Simulation summary

Task: estimate the r2SCAN+D3(BJ)-ATM result for a KInGe2O6(001) slab (space group C2/c, monoclinic) (5.4-Å-thick slab).
Answer: electron affinity 4.68 eV

Task: estimate the SOGGA result for Mo at the Mn position (next to 1 Fe, 1 Mn, 8 Ni and 2 Pt) in Mn2Fe3Pt3Ni8 (space group Pm, monoclinic) (1 of 4 replaced) (remark: doubtful: it includes the strain energy of another functional's geometry).
Answer: ΔE_sub 0.06 eV

Q: What does HSE06 hybrid DFT give for a (110) film of Ti4FeNi (~8 Å thick)?
A: The electronic density of states near the Fermi level (within about 0.2 eV) is 0.674 states/eV per atom.

Task: estimate the r2SCAN meta-GGA result for a La2Zr2O5Te2(101) slab (space group I4/mmm, tetragonal) (12.2-Å-thick slab).
Answer: surface energy γ 0.75 J m-2